Formula	Symmetry	Theory	Result
Sc-Co-Ga compound ScCoGa	C2/m, monoclinic	r²SCAN	average Bader volume per Sc atom 11.2 Å^3; average Bader volume per Co atom 17.5 Å^3; average Bader volume per Ga atom 18.8 Å^3
C10H12MnN6O2Se2	P21/c, monoclinic	r2SCAN+rVV10	average Bader volume per Mn atom 10.1 Å^3; average Bader volume per C atom 10.4 Å^3; average Bader volume per O atom 17.9 Å^3; average Bader volume per N atom 17.4 Å^3; average Bader volume per H atom 4.9 Å^3; average Bader volume per Se atom 38.9 Å^3
VW4Si10	I4/mmm	r²SCAN	average Bader volume per V atom 9.8 Å^3; average Bader volume per W atom 15.1 Å^3; average Bader volume per Si atom 12.8 Å^3
La-Ir-Al compound LaIrAl2	R-3m, rhombohedral	r²SCAN	average Bader volume per La atom 24.6 Å^3; average Bader volume per Ir atom 39.2 Å^3; average Bader volume per Al atom 11.1 Å^3
MnTi5N6	C2/m	r²SCAN	average Bader volume per Mn atom 8.4 Å^3; average Bader volume per Ti atom 7.6 Å^3; average Bader volume per N atom 11.4 Å^3
strontium palladium bismuth phosphide SrPd7Bi2P2	C2/m, monoclinic	r²SCAN	average Bader volume per Sr atom 18.9 Å^3; average Bader volume per Pd atom 19.8 Å^3; average Bader volume per Bi atom 23.9 Å^3; average Bader volume per P atom 15.4 Å^3
Ba-Ir-Zn compound Ba3IrZn2	Pnma, orthorhombic	r²SCAN	average Bader volume per Ba atom 34.7 Å^3; average Bader volume per Ir atom 32.8 Å^3; average Bader volume per Zn atom 34.1 Å^3
thallium cerium uranium oxide Tl2CeUO6	Fm-3m, cubic	r²SCAN	average Bader volume per Tl atom 25.5 Å^3; average Bader volume per Ce atom 15.6 Å^3; average Bader volume per U atom 13.9 Å^3; average Bader volume per O atom 14.0 Å^3
palladium platinum phosphide Pd2Pt5P2	P-1, triclinic	r²SCAN	average Bader volume per Pd atom 14.8 Å^3; average Bader volume per Pt atom 17.1 Å^3; average Bader volume per P atom 11.0 Å^3
terbium manganese copper phosphide Tb2Mn3Cu9P7	P-6, hexagonal	r²SCAN	average Bader volume per Tb atom 15.8 Å^3; average Bader volume per Mn atom 11.1 Å^3; average Bader volume per Cu atom 11.7 Å^3; average Bader volume per P atom 18.2 Å^3
lanthanum bismuth arsenide La8Bi3As3	C2, monoclinic	r2SCAN+rVV10	average Bader volume per La atom 25.5 Å^3; average Bader volume per Bi atom 41.9 Å^3; average Bader volume per As atom 33.9 Å^3
Ti-Zn-Al compound TiZnAl	P-6m2, hexagonal	r²SCAN	average Bader volume per Ti atom 12.0 Å^3; average Bader volume per Zn atom 20.5 Å^3; average Bader volume per Al atom 13.4 Å^3
copper cobalt palladium selenide CuCo3Pd2Se8	R3m, rhombohedral	r²SCAN	average Bader volume per Cu atom 15.2 Å^3; average Bader volume per Co atom 10.3 Å^3; average Bader volume per Pd atom 18.6 Å^3; average Bader volume per Se atom 22.1 Å^3
thallium actinium osmium oxide Tl3AcOs2O9	P-3m1, trigonal	r²SCAN	average Bader volume per Tl atom 23.7 Å^3; average Bader volume per Ac atom 20.8 Å^3; average Bader volume per Os atom 10.1 Å^3; average Bader volume per O atom 12.4 Å^3
Ti2Fe2IrPtGa2	P-4m2	r²SCAN	average Bader volume per Ti atom 9.1 Å^3; average Bader volume per Fe atom 12.8 Å^3; average Bader volume per Ir atom 20.9 Å^3; average Bader volume per Pt atom 20.9 Å^3; average Bader volume per Ga atom 12.1 Å^3
lanthanum palladium copper silicide LaPdCuSi2	I-4m2, tetragonal	r²SCAN	average Bader volume per La atom 20.6 Å^3; average Bader volume per Pd atom 19.4 Å^3; average Bader volume per Cu atom 14.3 Å^3; average Bader volume per Si atom 17.2 Å^3
MoIr2Zn2	Cmmm	r²SCAN	average Bader volume per Mo atom 12.1 Å^3; average Bader volume per Ir atom 17.4 Å^3; average Bader volume per Zn atom 13.5 Å^3
actinium neptunium oxide AcNpO5	Immm, orthorhombic	r²SCAN	average Bader volume per Ac atom 23.5 Å^3; average Bader volume per Np atom 13.3 Å^3; average Bader volume per O atom 17.9 Å^3
Y-Ni-Pt-Ga compound Y2NiPt3Ga2	P3m1, trigonal	r²SCAN	average Bader volume per Y atom 14.4 Å^3; average Bader volume per Ni atom 15.5 Å^3; average Bader volume per Pt atom 23.7 Å^3; average Bader volume per Ga atom 14.8 Å^3
Ba-Pd-Ga compound Ba3Pd3Ga8	Immm, orthorhombic	r²SCAN	average Bader volume per Ba atom 26.8 Å^3; average Bader volume per Pd atom 22.8 Å^3; average Bader volume per Ga atom 20.9 Å^3
Sc-Al compound Sc5Al	Cmmm, orthorhombic	r²SCAN	average Bader volume per Sc atom 19.3 Å^3; average Bader volume per Al atom 37.4 Å^3
La6ZnGa	I4/mmm	r²SCAN	average Bader volume per La atom 33.4 Å^3; average Bader volume per Zn atom 28.7 Å^3; average Bader volume per Ga atom 31.8 Å^3
V-Mn-Ir-Ga compound VMnIrGa	I-4m2, tetragonal	r²SCAN	average Bader volume per V atom 10.1 Å^3; average Bader volume per Mn atom 11.4 Å^3; average Bader volume per Ir atom 20.5 Å^3; average Bader volume per Ga atom 12.9 Å^3
sodium thallium tin bromide NaTlSnBr6	P-31c, trigonal	r2SCAN+rVV10	average Bader volume per Na atom 9.5 Å^3; average Bader volume per Tl atom 32.5 Å^3; average Bader volume per Sn atom 14.8 Å^3; average Bader volume per Br atom 40.5 Å^3